{"compound": "initially bare (101̄0) surface of wurtzite ZnO, with 3.0 nm⁻² O each replaced by 2 Cl", "system": "simulation cell with a 1.34 nm² cross-section parallel to the surface", "method": "HSE06//r2SCAN+rVV10", "remark": "a rebuilt layer, which a real surface needn't reach", "shift of the vacuum level from the unmodified surface (against the potential deep in the slab) [eV]": 0.54}
{"compound": "surface formed by adsorbing HBr on bare MgO(100) at an areal density of 2.8 nm⁻²", "system": "simulation cell with a 1.41 nm² cross-section parallel to the surface", "method": "rev-vdW-DF2//r2SCAN+rVV10", "remark": "a rebuilt layer, which a real surface needn't reach", "shift of the vacuum level from the unmodified surface (against the potential deep in the slab) [eV]": 1.80}
{"compound": "monolayer MoS2, after replacing 1.4 S per nm² by F", "system": "1.40 nm² cell", "method": "HSE06//r2SCAN+rVV10", "shift of the vacuum level from the unmodified surface (against the potential deep in the slab) [eV]": 0.08}
{"compound": "initially clean monoclinic ZrO₂(1̄11) with 3.0 HF per nm² adsorbed", "system": "simulation cell with a 1.33 nm² cross-section parallel to the surface", "method": "RPBE//r2SCAN+rVV10", "remark": "a rebuilt layer, which a real surface needn't reach", "shift of the vacuum level from the unmodified surface (against the potential deep in the slab) [eV]": -0.29}
{"compound": "initially clean AlN(101̄0) after adsorption of 2.2 F atoms per nm²", "system": "simulation cell with a 0.93 nm² cross-section parallel to the surface", "method": "RPBE//r2SCAN+rVV10", "shift of the vacuum level from the unmodified surface (against the potential deep in the slab) [eV]": 1.20}
{"compound": "partially Br-substituted Si(100)-(2×1):H (one H per dimer atom, 6.8 H nm⁻² exchanged for Br)", "system": "simulation cell with a 1.18 nm² cross-section parallel to the surface", "method": "r2SCAN+rVV10", "remark": "this method missed its lab check on level shifts", "shift of the vacuum level from the unmodified surface (against the potential deep in the slab) [eV]": 0.84}
{"compound": "HF/TiO₂(110) (rutile, 2.6 molecules nm⁻² adsorbed on the clean surface)", "system": "simulation cell with a 1.15 nm² cross-section parallel to the surface", "method": "rev-vdW-DF2//r2SCAN+rVV10", "remark": "a rebuilt layer, which a real surface needn't reach; sensitive to the slab's thickness", "shift of the vacuum level from the unmodified surface (against the potential deep in the slab) [eV]": 0.07}
{"compound": "initially clean α-Al₂O₃(0001) surface after adsorption of 7.3 HF molecules per nm²", "system": "simulation cell with a 1.37 nm² cross-section parallel to the surface", "method": "RPBE//r2SCAN+rVV10", "remark": "a rebuilt layer, which a real surface needn't reach", "shift of the vacuum level from the unmodified surface (against the potential deep in the slab) [eV]": 1.47}